Simulation summary

Task: estimate the r²SCAN+rVV10 result for polar o-HfO₂ with 6.25% of the cations replaced by Sc and 1.56% of the O sites left vacant as compensation ((001) layer biaxially strained by -2%, one Hf₃₀Sc₂O₆₃ quasirandom cell, no configurational averaging).
Answer: mean Z* of Sc 3.91 e, mean Z* of Hf 5.18 e and mean Z* of O -2.59 e

Q: What does r²SCAN+rVV10 give for polar o-ZrO₂ with 6.25% of the cations replaced by Sc and 1.56% of the O sites left vacant as compensation ((001) layer biaxially strained by -1%, one Zr₃₀Sc₂O₆₃ quasirandom cell, no configurational averaging)?
A: The mean Z* of Sc is 3.95 e, the mean Z* of Zr is 5.35 e and the mean Z* of O is -2.67 e.